Simulation summary

Co4CuAgAl2 in Cmmm, +3% biaxial strain in the (001) plane
functional: r2SCAN
unit-cell edge length a: 5.427 Å
cell parameter along the c axis: 5.213 Å
ρ_calc: 7.305 g/cm^3
mean distance to the closest neighbouring atom: 2.552 Å
minimum first-shell coordination distance d_min of Al: 2.606 Å
maximum first-shell bond length around aluminum: 2.714 Å